DFT results

With r²SCAN+rVV10, we obtain for a surface Si atom (bonded to 4 Ni and Si, and to O of the adsorbate; level with the adsorbate-free surface's top heavy atom) beside intact adsorbed EtCOOH on NiSi(010) (clean surface, Pnma indexing, b = shortest axis) (θ = 0.89 nm⁻²) (remark: the thin slab distorts; the surface is metastable, as it has a lower form; at best metastable, as a reacted form is lower; a bond of the surface opens) a distance from Si to its nearest bonded Ni neighbour of 2.27 angstrom, a longest Si-Ni bond distance of 2.36 angstrom, a r(Si-Si) of 2.59 angstrom and a bond length between surface Si and adsorbate O of 1.69 angstrom.